Calculated properties

KCuPuTeS2 in P2_1/m | r²SCAN+rVV10 | N(EF) with SOC: 0.48 per eV per atom
lanthanum nickel aluminum germanide (LaNiAl4Ge2) in R-3m | r²SCAN | average interband dielectric loss factor ε″ over the 800–2500 nm band: 21
Ta-W-Au compound Ta2WAu in Cmmm | r²SCAN | hyperbolic bandwidth: 0.00 eV | average interband dielectric loss factor ε″ over the 800–2500 nm band: 44
RbAgZnTe2 in Cmme | r²SCAN+rVV10 shifted to the HSE06 gap | real part of the refractive index for E ∥ a at 589 nm: 2.72 | refractive index at 589 nm for light polarized along b: 2.59 | index of refraction for c-polarized light (589 nm): 2.75
Sc3CBi in Pm-3m | r²SCAN | imaginary part of the interband dielectric function at 0.5 eV: 3.8 | imaginary part of the interband dielectric function at 0.75 eV: 16 | imaginary part of the interband dielectric function at 1 eV: 27 | imaginary part of the interband dielectric function at 1.25 eV: 22 | imaginary part of the interband dielectric function at 1.5 eV: 14 | imaginary part of the interband dielectric function at 2 eV: 9.3
calcium cobalt oxide (Ca3Co2O7) in Cc | r²SCAN+U | E_hull: 83 meV atom⁻¹ | ρ_calc: 4.35 g/cm^3
Cs3BaSr2Cl9 in P-3m1 | r²SCAN+rVV10 shifted to the HSE06 gap | no(589 nm): 1.61 | index of refraction for c-polarized light (589 nm): 1.62
Rb3BaBi(P2O7)2 in P2_1 | r²SCAN | Bi quadrupolar coupling constant CQ (absolute value): 153 MHz | highest Bi NQR frequency: 24.6 MHz
vanadium chromium gallium carbide (VCrGaC) in P-3m1 | r²SCAN | V–C nearest-neighbor distance: 2.01 Å | Cr–C nearest-neighbor distance: 2.02 Å | Cr–Ga nearest-neighbor distance: 2.68 Å
Ta-Rh-Cu compound TaRhCu in Ama2 | r²SCAN | average Bader volume per Ta atom: 13.4 Å^3 | average Bader volume per Rh atom: 17.4 Å^3 | average Bader volume per Cu atom: 12.8 Å^3
Zn-Ga compound Zn3Ga7 in C2/m | r²SCAN | heat of formation: 0.1 eV/atom
Na5GdMo4O16 in I41/a | r²SCAN | Vzz at the Gd nucleus: -4.10 ×10²¹ V/m² | EFG asymmetry parameter η at the Gd site: 0.00 | Gd quadrupolar coupling constant CQ (absolute value): 126 MHz | highest Gd NQR frequency: 63.0 MHz | Vzz at the Mo nucleus: -6.60 ×10²¹ V/m² | EFG asymmetry parameter η at the Mo site: 0.20
potassium uranium chloride (K2UCl8) in C2/m | r²SCAN+rVV10 shifted to the HSE06 gap | refractive index at 589 nm for light polarized along b: 1.63 | refractive index n at 5° from [100] (λ = 589 nm): 1.71 | refractive index at 589 nm approximately along c*: 2.04
magnesium palladium arsenide (MgPd2As) in Cmcm | r²SCAN | electronic density of states at the Fermi level N(EF): 0.31 per eV per atom
C10H10Cl2O3 in P2_1 | r²SCAN+rVV10 | E_hull: 249 meV atom⁻¹ | atomization energy per atom: 4.76 eV/atom | ρ_calc: 1.66 g/cm^3
Mg2ZnBN3 in P63/mmc | r²SCAN shifted to the HSE06 gap | no(589 nm): 2.29 | index of refraction for c-polarized light (589 nm): 2.12
TeS2 in Pbcn | r²SCAN+rVV10 | Te–S nearest-neighbor distance: 2.38 Å
serpentine Ni3Ge2O5(OH)4 in P31m | r²SCAN+U+rVV10 | heat of formation: -1.4 eV/atom
thallium thulium scandium selenide (Tl3TmSc2Se6) in C2/m | r²SCAN+rVV10 | volume per atom: 26 Å^3/atom
ordered Mg0.25Cd0.75S in P-43m | GW (G₀W₀@r²SCAN) | calculated bandgap energy: 3.1 eV
barium thulium indium selenide (Ba2TmInSe5) in Cmc2_1 | r²SCAN+rVV10 (remark: 4f levels left out) | band-gap shift per unit pressure: -18.5 meV/GPa | calculated volumetric deformation potential of the energy gap: 0.75 eV | calculated V(∂Eg^dir/∂V): 0.75 eV | modulus of hydrostatic compression: 40.3 GPa
zirconium gallium boride (Zr6Ga2B) in P-62m | r²SCAN | imaginary part of the interband dielectric function at 3 eV: 14 | imaginary part of the interband dielectric function at 5 eV: 10
CrAsS3 in Pnma | r²SCAN+rVV10 | As quadrupolar coupling constant CQ (absolute value): 129 MHz | highest As NQR frequency: 64.3 MHz
C9H10N2 in P2_1 | r²SCAN+rVV10 | C 2p electron count per atom (filled states): 2.8 | band center ε_2p − E_VBM of occupied C states: -4.72 eV | H 1s electron count per atom (filled states): 0.6 | band center ε_1s − E_VBM of occupied H states: -6.55 eV | N 2p electron count per atom (filled states): 3.5 | band center ε_2p − E_VBM of occupied N states: -6.12 eV